| formula | system | theory | remark | core-level Ti 2p3/2 binding-energy shift (relative to the substrate's own line) [eV] | initial-state part of the Ti 2p3/2 shift (relative to the substrate's own line) [eV] | final-state (screening) part of the Ti 2p3/2 shift (relative to the substrate's own line) [eV] |
|---|---|---|---|---|---|---|
| hydroxylated anatase TiO2(001), with 4.7 terminal OH per nm² | surface Ti atom (bonded to 5 O, and to S of the adsorbate; 1.6 Å below the adsorbate-free surface's top heavy atom) beside intact adsorbed MeSH, coverage 0.78 per nm² | r2SCAN ΔSCF on r2SCAN+rVV10 geometries | its lab check passed, but had no case like this; the real surface's full reconstruction is left out; less sure for a transition metal in a compound | -0.20 | -0.27 | 0.07 |